Calculations on LiScTe2 (space group #164) with r2SCAN+rVV10 yield a V/N of 25.5 Å³ per atom.

Calculations on the VPt (100) surface (space group #123) with r2SCAN+rVV10 yield a γ_surf of 2.99 J m⁻².

Calculations on Al-doped 4H-SiC (10^20.3 cm⁻³) grown at 2200 °C with an anion share of 1 with our DFT code (r2SCAN) yield a log₁₀ of the valence-band hole concentration in cm⁻³ of 20.11, a log10(compensating charge concentration [cm^-3]) of 16.07 and a supersaturation Δμ of -0.359 eV.

With r2SCAN+rVV10, we obtain for a neutral S vacancy in sulvanite-type Cu3TaS4 (space group P-43m) a change in net magnetic moment per vacancy of 0.00 μ_B.

Calculations on the (001) surface of ZrGeTe (space group I4/mmm) with r2SCAN+rVV10 yield an electron work function of 4.87 eV.

Calculations on GaSb with 10% AlSb, doped with 10^19 cm⁻³ Cd, grown at 525 °C with anion share 0.45 with our DFT code (r2SCAN) (remark: in holes, at the solubility limit) yield a log10 doping limit (cm⁻³) of 20.01.

Calculations on PbCu2SiS4 (space group #7) (ISPIN = 1) with r2SCAN+rVV10 yield a formation enthalpy of -0.52 eV/atom.

Calculations on ⅔ F + ⅓ H on diamond (111) at −3% strain with PBEsol yield a grafting energy of 0.716 eV per site.

Calculations on Sr2Sb2O7 (strontium pyroantimonate) (space group #74) with r2SCAN yield a formation enthalpy of -2.33 eV/atom.

With r2SCAN, we obtain for alpha-hafnium nitride bromide an optical dielectric constant calculated with r2SCAN of 4.92.

With r2SCAN+rVV10, we obtain for SrLa2Rh3Si3 (space group #59) a net magnetization of 0.00 μB/atom.

Calculations on Pb3(AsO4)Br3 (space group #160) with HSE06+D3 yield a V/N of 25.5 Å³ per atom.

With r2SCAN+rVV10, we obtain for the (11-20) facet of ThTe (thorium monotelluride) (space group #187) a γ_surf of 1.12 J m⁻².

Calculations on SiMe(tBu)(iPr)(OMe), 240 °C with PySCF (B3LYP, small basis) yield a transition state energy E_TS on the oxide surface of 1.24 eV, an energy of reaction on the oxide of -0.26 eV and a decimal logarithm of the selectivity in favour of oxide of 5.80.

With r2SCAN, we obtain for RhAlSi (space group #62) a V/N of 14.4 Å³ per atom.

Calculations on Ge solute in (001)-oriented Si (−4% strain) in contact with Sb at Δμ = −0.42 eV with r2SCAN yield a surface energy γ of 0.844 J m⁻², an average surface stress σ_s of -0.864 N/m, a distance from a phase boundary of 0.52 eV and a segregation energy (E_segr) of -0.0419 eV.